Calculated properties

Within Boltzmann equation in r2SCAN, Y3VO6 in Cmc2_1, No. 36 (temperature: 300) (remark: without scattering by spins) is found to have an avg. lattice thermal conductivity (LTC) at 300 K with the r2SCAN meta-GGA of 4.7 W m-1 K-1, a lattice thermal conductivity along the least conductive direction at 300 K (BTE, r2SCAN) of 3.40 W m-1 K-1 and an anisotropy factor κ_lat(max)/κ_lat(min) at T = 300 K from the BTE with the r2SCAN meta-GGA of 1.79.
Within r2SCAN meta-GGA, a BaAg2Te2(110) slab in Pnma, No. 62 is found to have a surface energy of 0.4 J/m².